HSE06 run on N on O's site near the interface of amorphous Al2O3 on amorphous InGaZn4O7, 1.0 Å into the amorphous InGaZn4O7 from interface 1, at a site bonded to 1 Al + 2 Ga + 1 Zn (remark: one site in one model; shallow levels aren't counted; a nearby site is lower; a lower state of another sort isn't counted; includes a wider rearrangement of the stack; a more oxidized form may be more stable) finished: stable charge state at the VBM of amorphous InGaZn₄O₇ = 5 e, most stable charge state when E_F lies at the CBM of a-InGaZn₄O₇ = -1 e